Computed values

ordered Mg0.8Hg0.2S0.4Te0.6 (Cm); HSE06; energy of formation -1.0 eV/atom
ordered Hf0.25Zr0.25Ti0.5Te2 (P2/m), -0.75% uniaxial strain along [100]; r2SCAN+D3(BJ); volume 29 Å³/atom
Y2AsBi (P4/mmm); r2SCAN; volume 28 Å³/atom
In2Tl2Al3Sb7 (R3m); PET-OMat-S (machine-learned potential) (remark: without LO-TO splitting); top optical phonon 302 cm-1